Calculated properties

crystal & functional & remark & energy of the segregated solute minus that at its most stable site in bulk Ir [eV] \\
\hline
grain boundary diffusion of P along the Σ7 (321)[-111] symmetric tilt boundary in fcc Ir & DFT (r2SCAN) & this method missed its lab check & -2.00 \\